GaAl (space group C2/m), +3% biaxial strain in the (001) plane by PBE => ⟨vF⟩ 13.02 10⁵ m/s